With HSE06 on r²SCAN geometries, we obtain for an In atom (bonded to 5 O and 1 H; to 5 O without the defect; 1.93 Å from the defect) at interstitial H (charge -1; as H on metal; nearest metals In at 1.8 Å, In at 1.9 Å, In at 2.6 Å, Zn at 3.2 Å and In at 3.6 Å) in a-InGaZnO₄ (cooling rate 270 K/ps) (remark: such values missed their lab check, which had only other elements; a learned potential made the glass; usually not the lowest form at this charge) a QCC C_Q for In-115 of -210 MHz.